Calculated properties

Compound, Case, Method, Theoretical band gap [eV], measured
tetragonal ZrO2, sheared by +4.5% between the [100] and [001] axes, HSE06 hybrid DFT, 5.73, "unstrained ZrO2 (tetragonal, P42/nmc): band gap 5.8 eV"